Simulation summary

Q: What does G0W0 from r²SCAN (with r²SCAN's spin-orbit coupling added) give for Zn2TeSe (I-42d)?
A: The calculated least direct gap by G0W0 with spin-orbit coupling is 2.38 eV and the calculated excess of the least direct gap over the band gap by G0W0 with spin-orbit coupling is 0.00 eV.